Formula, Symmetry, Case, Functional, Density of states within about 0.2 eV of the Fermi level [states/eV per atom]
SnSSe, P-3m1, on the lattice of WSSe, DFT (r2SCAN), 0.457